DFT results

formula, symmetry, theory, result
Sr₃Ce₂ThP₆, "C2/m, No. 12", r2SCAN+rVV10, mean electron effective mass 45.00 m_e
AcFeTcO6, P312, r2SCAN+U, net magnetic moment 0.00 μB/atom
YMg5In6, Immm, r²SCAN, interband ε2 (3 eV) 12; interband ε2 (5 eV) 2.6
MgMo₄Rh₅, "P4/mmm, No. 123", r²SCAN, interband ε2 (3 eV) 25; interband ε2 (5 eV) 9.5